Computed values

Compound & Functional & Mean Born charge (S) [e] & Mean Born charge (Sb) [e] & Mean Born charge (Se) [e] \\
\hline
S$_{38}$Se$_{33}$Sb$_{29}$ glass & r2SCAN+rVV10 & -1.35 & 2.85 & -0.94 \\